## W2MoVSe8 [Pmm2], point defect Va_W^{×} (site 2 of 2), supercell size: 24 atoms
DFT (LDA) results
density of states within about 0.4 eV of the Fermi level: 0.646 states/eV per atom

## Nb12MoAl3 [Pmmm], point defect Ga_Al (site 1 of 2), sublattice concentration 1/6
r²SCAN+SOC results
density of states within about 0.4 eV of the Fermi level: 0.947 states/eV per atom

## Y4Ir3Au [P4/mmm]
DFT-PBEsol results
density of states within about 0.4 eV of the Fermi level: 0.477 states/eV per atom

## SrPt3Si2 [P63/mmc], point defect Si_Pt^{×} (12-fold site), supercell size: 36 atoms
DFT-PBEsol results
remark: doubtful
density of states within about 0.4 eV of the Fermi level: 0.378 states/eV per atom

## CuRh2O4 [I41/amd], Se substituting for O, 1 in 16
DFT-r2SCAN results
density of states within about 0.4 eV of the Fermi level: 0.659 states/eV per atom
spin polarisation near the Fermi level: -38.11 %
net spin moment of the cell: 3.885 μB
largest spin moment on one atom: 0.407 μB

## Fe4RhPt [F-43m], point defect Rh_Pt^{×}, supercell size: 24 atoms
mBEEF results
density of states within about 0.4 eV of the Fermi level: 0.754 states/eV per atom
spin polarisation near the Fermi level: -38.47 %
net spin moment of the cell: 49.54 μB
largest spin moment on one atom: 2.843 μB

## La2VPt3Si4 [P-4m2]
DFT-r2SCAN results
density of states within about 0.4 eV of the Fermi level: 0.467 states/eV per atom
spin polarisation near the Fermi level: 6.94 %
largest spin moment on one atom: 2.067 μB

## Ta4AlC3 MAX phase, point defect P_C (site 2 of 2), x_P = 4.17%
DFT-HSE06 results
density of states within about 0.4 eV of the Fermi level: 0.268 states/eV per atom

## CoAg2Cu [P3m1]
DFT-r2SCAN results
density of states within about 0.4 eV of the Fermi level: 0.480 states/eV per atom
spin polarisation near the Fermi level: -45.03 %
largest spin moment on one atom: 2.056 μB

## VRuGa [I4mm]
SCAN+rVV10 results
density of states within about 0.4 eV of the Fermi level: 0.585 states/eV per atom

## AgAl5 [P3m1], Cd substituting for Al (site 6 of 10), 1 in 40
DFT-PBEsol results
density of states within about 0.4 eV of the Fermi level: 0.370 states/eV per atom

## V4C2Si [Cmcm], point defect Va_Si^{×}, supercell size: 42 atoms
DFT-PBEsol results
density of states within about 0.4 eV of the Fermi level: 0.614 states/eV per atom

## WMn2 [Fd-3m], point defect Cr_Mn, sublattice concentration 1/16
r²SCAN+rVV10 results
density of states within about 0.4 eV of the Fermi level: 1.189 states/eV per atom

## TiNb2V2B6 [Cmmm], point defect Ta_Nb, sublattice concentration 1/8
DFT (LDA) results
density of states within about 0.4 eV of the Fermi level: 0.267 states/eV per atom

## Ru3NiAl6 [Amm2], point defect Va_Al^{×} (site 2 of 6), supercell size: 30 atoms
HISS results
remark: doubtful: the average over energy may be far from the value at the Fermi level itself, and can even change the other way
density of states within about 0.4 eV of the Fermi level: 0.206 states/eV per atom

## Pt2Pd7 [P-62m]
MS1 results
density of states within about 0.4 eV of the Fermi level: 1.634 states/eV per atom